Simulation summary

## CH₃-Si(111) (every atop Si site bearing one CH₃), etch step (*Si)3Si(CH3) + HCl(g) → (*Si)2SiCl(CH3) + *SiH (HCl breaking the Si-Si back bond), in-plane cell area of 1.15 nm²
rev-vdW-DF2//r²SCAN+rVV10 results
remark: not checked against measurements
E_ads of the reactant (negative if bound): -0.13 eV
reaction energy from separated reactants to product: 0.95 eV